* orthorhombic ordered SrMgSi0.5Ge0.5 (Ima2, no. 46): DFT (PBEsol) N(E) within ~0.4 eV of EF 0.168 states/eV per atom, Voigt–Reuss–Hill shear modulus 32.10 GPa, modulus of elasticity (Hill average) 77.38 GPa, maximum zone-centre phonon frequency ω_max of the modelled cell 293.7 cm^-1, energy per atom referenced to the P4mm atomic arrangement -0.040 meV/atom, isotropic Poisson ratio (VRH) 0.205
* Cr3C2 (Pnma), at 1.5 GPa: DFT (PBEsol) N(E) within ~0.4 eV of EF 0.678 states/eV per atom